crystal  symmetry  case  functional  remark  result
hexagonal ruthenium  #194  Hf substituting for Ru at the I2 intrinsic stacking fault on (0001)  DFT (r2SCAN)  this method missed its lab check  change in the fault energy per 1% of sites (estimated for a dilute random solution) -28.3 mJ/m²
cubic scandium trialuminide  #221  substitutional Ge solute on the Al site at a coherent (111) twin boundary, reflection twin  r2SCAN (VASP)  not checked against measurements; no larger than its uncertainty  change in the fault energy per 1% of sites (of the Al sites, estimated for a dilute random solution) -0.4 mJ/m²
cubic aluminum  #225  substitutional Ag solute on the Al site at a coherent (111) twin boundary  r2SCAN (VASP)  this method missed its lab check  change in the fault energy per 1% of sites (estimated for a dilute random solution) 1.2 mJ/m²
Ti  P63/mmc  Pt on Ti's site at the I2 stacking fault on (0001)  DFT (r2SCAN)  this method missed its lab check; this method probably overstates the magnetism  change in the fault energy per 1% of sites (estimated for a dilute random solution) -22.3 mJ/m²
cubic copper  #225  Pt substituting for Cu at an intrinsic stacking fault (ISF) on (111)  DFT (r2SCAN)  this method missed its lab check  change in the fault energy per 1% of sites (estimated for a dilute random solution) 0.3 mJ/m²
cubic platinum  #225  Zr substituting for Pt at an intrinsic stacking fault (ISF) on (111)  DFT (r2SCAN)  this method missed its lab check  change in the fault energy per 1% of sites (estimated for a dilute random solution) -12.4 mJ/m²
cubic silver  #225  Ti substituting for Ag at an intrinsic stacking fault (ISF) on (111)  DFT (r2SCAN)  this method missed its lab check  change in the fault energy per 1% of sites (estimated for a dilute random solution) 2.7 mJ/m²
cubic iridium  #225  Sn substituting for Ir at an intrinsic stacking fault (ISF) on (111)  DFT (r2SCAN)  this method missed its lab check  change in the fault energy per 1% of sites (estimated for a dilute random solution) -19.2 mJ/m²